Simulation summary

formula, space group, case, theory, remark, result
S₆TaTe₂W₃, P3m1, -, r2SCAN+D3(BJ), doubtful, DOS near EF (about ±0.4 eV) 0.255 states/eV per atom
Ti2V2Si3Ge, Fmm2, -, GGA-PBEsol, -, DOS near EF (about ±0.4 eV) 0.646 states/eV per atom; excess enthalpy over a mechanical mixture of Pmm2 TiVGe₂ and Pmm2 TiVSi₂ 7.325 meV per atom
cubic perovskite BaRuO3, Pm-3m, -, RPBE, -, DOS near EF (about ±0.4 eV) 0.549 states/eV per atom; DOS spin polarization near EF -3.76 %; largest local magnetic moment (spin contribution) 1.218 μ_B
HfN₂Zr, Pmma, "Cl_{N} (next to 4 Hf and 2 Zr), 1-in-16 replacement", DFT-LDA, -, DOS near EF (about ±0.4 eV) 0.277 states/eV per atom
GePt₄Si₃, Pm, "As_{Si} (site 1 of 3), 8.33% As doping", GGA-PBE, -, DOS near EF (about ±0.4 eV) 0.288 states/eV per atom
orthorhombic Co2C, Pnnm, "N substituting for C, under +3.6% of biaxial strain in the (001) plane, 25% N", r2SCAN meta-GGA, doubtful, DOS near EF (about ±0.4 eV) 0.932 states/eV per atom
LiNa₂, P-3m1, -, LAK, -, DOS near EF (about ±0.4 eV) 0.433 states/eV per atom
L12 Pd3Pt, Pm-3m, -, AM05, doubtful, DOS near EF (about ±0.4 eV) 1.611 states/eV per atom
Cd₃Nb₂PSb₃, R3m, -, r2SCAN meta-GGA, -, DOS near EF (about ±0.4 eV) 0.627 states/eV per atom
NiAl3, Cmmm, -, GGA-PBEsol, -, DOS near EF (about ±0.4 eV) 0.417 states/eV per atom
Ag₆AuPd, P4/mmm, "neutral Au_{Pd}, 32-atom simulation cell", GGA-PBEsol, -, DOS near EF (about ±0.4 eV) 0.248 states/eV per atom
B₄Co₃Lu₂Ru₃, Cmmm, -, GGA-PBE, -, DOS near EF (about ±0.4 eV) 0.530 states/eV per atom